Simulation summary

matlockite-type strontium bromide fluoride (P4/nmm) by PBE0 -> net spin moment 0.00 μB per atom
ZnTlCl4 (P1) by rev-vdW-DF2 -> net spin moment 0.00 μB per atom